First-principles data

At the DFT (PBEsol) level, a Se substitutional on Te in scandium copper telluride (Sc4CuTe) (P21/m, monoclinic) (1 in every 4 substituted) shows a substitution energy E_sub of -0.58 eV.